Simulation summary

- InGa2N3 (C222_1): HSE06@PBE calculated band gap 1.87 eV
- rock-salt NaCl (Fm-3m), at 4 GPa: rSCAN calculated smallest direct gap 6.397 eV [measured: NaCl (cubic, Fm-3m) at ambient pressure: band gap = 8.8 eV]